ωB97M-V/SMD//B3LYP-D4 predicts that the intermediate for Ga-Sb bond breaking in wet etching of GaSb by aqueous OH⁻ (cluster model GaCl2(H2O)-SbH2) (3 further explicit waters, etchant at 1 mol/L, hydrolysis; at this point: with the bond broken and no new group other than water on the metal) has a net atomic charge of the gallium centre from intrinsic atomic orbitals of 1.07 e and an IAO charge on the leaving Sb of -0.51 e.